Calculated properties

Compound & Space group & System & Method & Remark & Result & expt. \\
\hline
Ca$_3$Rh$_8$B$_6$ & Fmmm, orthorhombic & relaxed using the r2SCAN functional, a the shortest axis and c the longest & LAK + Boltzmann transport with a constant relaxation time & the same calculation in r2SCAN missed its lab check on Hall coefficients for a constant mean free path & 295 K ordinary Hall coeff. (low field, B along a, − for electrons, + for holes) 6.42 ×10⁻¹⁰ m³/C; ordinary low-field Hall coefficient R$_H$ for B ∥ b at 295 K (negative for electrons) 0.741 ×10⁻¹⁰ m³/C; low-field ordinary Hall coeff. (295 K, B ∥ c, n-type negative) 3.52 ×10⁻¹⁰ m³/C; orientation-averaged normal Hall coefficient at 295 K (low field, negative for n-type conduction) 3.56 ×10⁻¹⁰ m³/C & - \\
monoclinic hafnia & P2$_1$/c, monoclinic & arsenic dopant on an oxygen site ($\mathrm{As_{O}}$), +1 charge state, on the oxygen site with 3 hafnium neighbors between 2.04 and 2.14 Å & r2SCAN meta-GGA & - & mean Bader charge per atom for 2 O atoms lying 2.8 Å from the defect center -1.33 e; mean Bader charge per atom for 2 O atoms lying 2.9 Å from the defect center -1.33 e; net Bader charge of one oxygen atom located 3.1 Å from the centre of the defect -1.35 e; net Bader charge of one hafnium atom located 3.2 Å from the centre of the defect 2.57 e; mean Bader charge per atom for 2 O atoms lying 3.3 Å from the defect center -1.33 e; net Bader charge of one oxygen atom located 3.5 Å from the centre of the defect -1.29 e & - \\
AlN(10-10), with one OH on each top Al and one H on each top N, after adsorbing 4.3 HCl per nm² & - & 0.93 nm² slab cell & r²SCAN+rVV10 & a rebuilt layer, which a real surface needn't reach; the starting surface has a lower form & Bader charge before modification (mean), lifted surface Al bonded to 1 added Cl 2.52 e; mean Bader charge of lifted surface Al bonded to 1 Cl from the added atoms, after modification 2.56 e & - \\
5-atom manganese nucleus on α-cristobalite SiO$_2$(101) bearing 4.9 single (non-geminal) silanols per nm² & - & most stable cluster geometry obtained, surface reaction not included & DFT (PBEsol) & the same calculation in r2SCAN+rVV10 missed its lab check; rests on an intact structure that is metastable against reacting with the surface; the program warned about an electronic state; its magnetic state differs between methods & adatom detachment energy (one atom, final state an isolated adatom) 2.22 eV & - \\
Ta at the Σ13 (510)[001] STGB in bcc Mo & - & area per solute atom of 0.76 nm² & RPBE & only its sign in r2SCAN was checked against measurements & Rice-Wang strengthening energy per solute atom (positive = strengthening, negative = embrittling), solute left at its as-cleaved site 0.63 eV & - \\
ScPtGe & Pnma, orthorhombic & r2SCAN-optimized geometry with lattice parameters b < a < c & PBEsol + Boltzmann transport with a constant relaxation time & the same calculation in r2SCAN missed its lab check on Hall coefficients for a constant mean free path; so anisotropic that a polycrystal's value can lie far from the mean & 295 K ordinary Hall coeff. (low field, B along a, − for electrons, + for holes) 7.08 ×10⁻¹⁰ m³/C; ordinary low-field Hall coefficient R$_H$ for B ∥ b at 295 K (negative for electrons) 1.65 ×10⁻¹⁰ m³/C; low-field ordinary Hall coeff. (295 K, B ∥ c, n-type negative) 2.86 ×10⁻¹⁰ m³/C; orientation-averaged normal Hall coefficient at 295 K (low field, negative for n-type conduction) 3.86 ×10⁻¹⁰ m³/C & - \\
the gas-phase dissociation Ga(tBu)2 → Ga(tBu) + tBu & - & - & PBE0-D3(BJ)//ωB97X-D3(BJ) & not checked against measurements & D_0 0.95 eV & - \\
aqueous InF$_2$(H$_2$O)-OIn(OH)$_2$(H$_2$O) + HF reaction (In–O cleavage, In$_2$O$_3$ cluster model) & - & 3 extra explicit H2O, [etchant] = 1 M, incoming ligand coordinates to the metal first & ωB97M-V/C-PCM//B3LYP-D4 & this method missed its lab check; the metal has fewer neighbors than in many solids, so may react far more easily than its film; the metal may hold too few waters; ωB97M-V's barriers on metals are below measured ones; forms with a further bridge, which can be much lower, were left out & ΔG‡(25 °C, largest rise from reactants or any earlier minimum) 60.4 kJ mol⁻¹; decadic logarithm of the Eyring–Polanyi rate per bond in s⁻¹ at 25 °C with etchant at 1 mol dm⁻³ 2.2 & - \\
gaseous Ga(OEt)2 & - & name: diethoxogallium & ωB97X-D3(BJ) & - & E$_{ZPE}$ 3.827 eV & - \\
c-silicon & - & silver on a lattice site ($\mathrm{Ag_{Si}}$) & r2SCAN meta-GGA & may be far off, from a poor partition & net atomic charge of Ag from Bader analysis, defect charge state +1 -0.44 e; net atomic charge of Ag from Bader analysis, defect charge state 0 -0.53 e & - \\
MoF$_6$* + H* → MoF$_5$* + HF* on Si-terminated tetragonal MoSi$_2$(112) & - & - & harmonic transition-state theory on r²SCAN+rVV10//rev-vdW-DF2 & the same calculation in rev-vdW-DF2 missed its lab check on barriers; a much lower path may exist; only an estimate, as no saddle converged; further bonds break past the saddle & log10 k$_{fwd}$ (s⁻¹ per site, unit coverages) at 200 °C -15.4; log10 k$_{fwd}$ (s⁻¹ per site, unit coverages) at 300 °C -10.3; log10 k$_{fwd}$ (s⁻¹ per site, unit coverages) at 400 °C -6.6; log₁₀(k_−1/s⁻¹), reverse step, per site with θ = 1 for each reacting adsorbate, T = 300 °C -3.8 & - \\
α-gallium(III) oxide & - & silicon dopant on a gallium site ($\mathrm{Si_{Ga}}$) & DD-RSH-CAM + a hydrogenic model with r²SCAN's band mass & the host's gap may be too wide; this method missed its lab check & E(+/0) - E$_{VBM}$ 5.89 eV; E$_{CBM}$ - E(+/0) 0.02 eV & Ga2O3 (β, C2/m): defect level below the conduction band 30 meV, or 0.03 eV (for Si, donor, Ga site, temperature-dependent Hall effect), defect level below the conduction band 30 meV (for Si, donor, low donor concentration limit, approximate, temperature-dependent Hall effect) \\